Simulation summary

According to r2SCAN meta-GGA, Ba2 Mn2 Sb2 Sn3 (P4mm) has a volume of 30.8 Å³ per atom. At the r2SCAN meta-GGA level, Bi1 Rh2 Sb1 (Pmn2₁) shows a bulk modulus of 132 GPa. At the r2SCAN meta-GGA level, Fe4 P2 Ti1 (P4₂/mnm) shows a density of 6.44 g/cm³, an energy above competing phases of 90 meV/atom, a cohesive energy of 4.79 eV/atom and a states at Fermi level of 0.64 per eV per atom. At the HSE06 hybrid DFT level, Li1 Nb1 Se2 (P31m) shows a theoretical band gap of 1.23 eV. At the r2SCAN meta-GGA level, Cl1 I1 K1 (I4/mmm) shows an energy of formation of -1.47 eV per atom. According to DFT (PBE), Ba1 Ir5 P2 V1 (P4/mmm) has a density of 12.89 g/cm³, an energy above competing phases of 97 meV/atom, a cohesive energy of 6.27 eV/atom and a states at Fermi level of 0.39 per eV per atom. According to r2SCAN meta-GGA, Ba2AuBr2F3 (Cmme) (no spin) has an energy of formation of -2.88 eV per atom. According to r2SCAN meta-GGA, La2Rh7 (R-3m) has an energy of formation of -0.48 eV per atom. According to r2SCAN meta-GGA, Cu1 Ga1 Nb1 (Cmcm) has an energy of formation of -0.32 eV per atom. At the HSE06 hybrid DFT level, NbI2Cl2 (Immm) shows a theoretical least direct gap of 1.88 eV. According to r2SCAN meta-GGA, LiZnGaO3 (P21/c) has a net moment of 0.00 μB per atom. According to HSE06 hybrid DFT, Ba2SrSeO6 (Fm-3m) has a theoretical least direct gap of 4.77 eV, a density of 6.12 g/cm³ and an energy above competing phases of -17 meV/atom.